Crystal; System; Method; Remark; Result
non-crystalline In-Zn oxide of metal composition In:Zn = 1:1; O atom (bonded to 3 In and 1 Zn at 2.06 to 2.22 Å), defect-free, quenched sample 6; r²SCAN with semicore states; "such values missed their lab check; a learned potential made the glass"; ¹⁷O quadrupole coupling constant (C_Q) -1.57 MHz
amorphous 1:4:1 indium-gallium-zinc oxide; "O atom (bonded to 2 Ga and 2 Zn; to 3 Ga and 1 Zn without the defect; 2.79 Å from the defect) at interstitial H (charge -1; as a hydroxyl; nearest metals Zn at 2.4 Å, Ga at 2.5 Å, In at 2.6 Å, Zn at 2.7 Å and Zn at 2.7 Å)"; DFT (r2SCAN); "such values missed their lab check; a learned potential made the glass; it may ionize in a larger cell; metals trap two of the electrons, and in HSE06 such forms are almost never as stable as charge +1"; "¹⁷O quadrupole coupling constant (C_Q) -4.34 MHz; asymmetry ηQ of the quadrupole coupling tensor 0.86"
amorphous 3:2:1 indium-gallium-zinc oxide; O atom (bonded to 1 In and 2 Ga at 1.83 to 2.10 Å), defect-free, quenched sample 4; LAK on r²SCAN geometries; "such values missed their lab check; a learned potential made the glass"; ¹⁷O quadrupole coupling constant (C_Q) 4.43 MHz
amorphous 1:2:1 indium-gallium-zinc oxide; "O atom (bonded to 1 In, 1 Ga and 1 Zn; 3.24 Å from the defect) at interstitial H (charge -1; as a hydroxyl; nearest metals Zn at 2.5 Å, Ga at 2.5 Å, Ga at 2.6 Å, Zn at 2.9 Å and Ga at 3.1 Å)"; LAK on r²SCAN geometries; "such values missed their lab check; a learned potential made the glass; it may ionize in a larger cell; metals trap two of the electrons, and in HSE06 such forms are almost never as stable as charge +1; includes a lasting rearrangement of the glass"; ¹⁷O quadrupole coupling constant (C_Q) 5.65 MHz
amorphous 5:1:3 indium-gallium-zinc oxide; "O atom (bonded to 3 In and 1 Zn; 3.69 Å from the defect) at interstitial H (charge +1; as a hydroxyl; nearest metals Ga at 2.3 Å, In at 2.5 Å, Ga at 2.8 Å, In at 2.9 Å and Zn at 3.0 Å)"; HSE06 on r²SCAN geometries; "such values missed their lab check; a learned potential made the glass; includes a lasting rearrangement of the glass"; ¹⁷O quadrupole coupling constant (C_Q) 2.69 MHz
non-crystalline In-Ga oxide of metal composition In:Ga = 3:1; "O atom (bonded to 1 In and 2 Ga; 3.66 Å from the defect) at an O vacancy (charge 0; the missing O was bonded to 4 In; nearest metals In at 1.8 Å, In at 2.0 Å, In at 2.4 Å, In at 2.6 Å and In at 3.3 Å)"; DFT (r2SCAN); "such values missed their lab check; a learned potential made the glass; it may ionize in a larger cell"; "¹⁷O quadrupole coupling constant (C_Q) 2.90 MHz; asymmetry ηQ of the quadrupole coupling tensor 0.34"
non-crystalline Ga-Zn oxide of metal composition Ga:Zn = 1:1; "O atom (of a hydroxyl; neighbours Ga at 1.93 Å (which has 5 O), Zn at 2.04 Å (5 O); H at 0.984 Å; 0.98 Å from the defect) at interstitial H (charge -1; as a hydroxyl; nearest metals Zn at 2.6 Å, Ga at 2.6 Å, Zn at 2.7 Å, Zn at 2.8 Å and Ga at 2.9 Å)"; LAK on r²SCAN geometries; "such values missed their lab check; a learned potential made the glass; metals trap two of the electrons"; "¹⁷O quadrupole coupling constant (C_Q) -5.19 MHz; asymmetry ηQ of the quadrupole coupling tensor 0.70"
amorphous In-Ga-Zn oxide (In:Ga:Zn = 2:1:1); "O atom (bonded to 4 In; 2.78 Å from the defect) at an O vacancy (charge +2; the missing O was bonded to 3 In and 1 Zn; nearest metals In at 2.2 Å, In at 2.4 Å, In at 2.4 Å, Zn at 2.9 Å and Ga at 3.5 Å)"; HSE06 on r²SCAN geometries; "such values missed their lab check; a learned potential made the glass; includes a lasting rearrangement of the glass"; ¹⁷O quadrupole coupling constant (C_Q) -3.18 MHz
non-crystalline In-Zn oxide of metal composition In:Zn = 5:1; "O atom (bonded to 4 In; 3.06 Å from the defect) at an O vacancy holding two H (charge 0; as two H on metals; the missing O was bonded to 3 In; nearest metals In at 1.8 Å, In at 2.2 Å, In at 2.3 Å, In at 3.1 Å and In at 3.3 Å)"; DFT (r2SCAN); "such values missed their lab check; a learned potential made the glass; includes a lasting rearrangement of the glass"; "¹⁷O quadrupole coupling constant (C_Q) -2.68 MHz; asymmetry ηQ of the quadrupole coupling tensor 0.61"
amorphous 2:1:3 indium-gallium-zinc oxide; O atom (bonded to 1 Ga and 3 Zn at 1.94 to 2.05 Å), defect-free, quenched sample 5; r²SCAN with semicore states; "such values missed their lab check; a learned potential made the glass"; ¹⁷O quadrupole coupling constant (C_Q) -2.23 MHz
amorphous In-Ga-Zn oxide (In:Ga:Zn = 10:1:1); "O atom (bonded to 3 In and 1 Zn; 2.89 Å from the defect) at interstitial H (charge -1; as H on metal; nearest metals In at 1.8 Å, In at 2.8 Å, Zn at 2.9 Å, Ga at 3.2 Å and In at 3.2 Å)"; DFT (r2SCAN); "such values missed their lab check; a learned potential made the glass; usually not the lowest form at this charge; includes a lasting rearrangement of the glass"; "¹⁷O quadrupole coupling constant (C_Q) 1.23 MHz; asymmetry ηQ of the quadrupole coupling tensor 0.72"
non-crystalline In-Ga oxide of metal composition In:Ga = 1:1; "O atom (bonded to 4 In; 2.83 Å from the defect) at an O vacancy with one H 2.6 Å away (charge -1; as H on metal; the missing O was bonded to 2 In and 1 Ga; the metals nearest to the vacant site are Ga at 1.6 Å, In at 1.9 Å, In at 2.0 Å, Ga at 3.6 Å and In at 3.7 Å)"; DFT (r2SCAN); "such values missed their lab check; a learned potential made the glass; metals trap two of the electrons, and in HSE06 such forms are almost never as stable as charge +1"; "¹⁷O quadrupole coupling constant (C_Q) 2.78 MHz; asymmetry ηQ of the quadrupole coupling tensor 0.46"